Calculated properties

compound & symmetry & method & result \\
\hline
grumiplucite (Bi2HgS4) & C2/m & r²SCAN+rVV10 & rms displacement along one axis at 298 K (Bi) 0.116 Å; rms displacement along one axis at 298 K (Hg) 0.137 Å; rms displacement along one axis at 298 K (S) 0.111 Å \\
orthorhombic TmRuSi & Pnma & r2SCAN & rms displacement along one axis at 298 K (Tm) 0.074 Å; rms displacement along one axis at 298 K (Ru) 0.067 Å; rms displacement along one axis at 298 K (Si) 0.073 Å \\
rhombohedral CoGa2TiO6 & R3 & r²SCAN+U & rms displacement along one axis at 298 K (Co) 0.068 Å; rms displacement along one axis at 298 K (Ga) 0.066 Å; rms displacement along one axis at 298 K (Ti) 0.063 Å; rms displacement along one axis at 298 K (O) 0.071 Å \\
Tm(OH)2Cl & P21/m & r²SCAN+rVV10 & rms displacement along one axis at 298 K (Tm) 0.077 Å; rms displacement along one axis at 298 K (O) 0.086 Å; rms displacement along one axis at 298 K (H) 0.158 Å; rms displacement along one axis at 298 K (Cl) 0.102 Å \\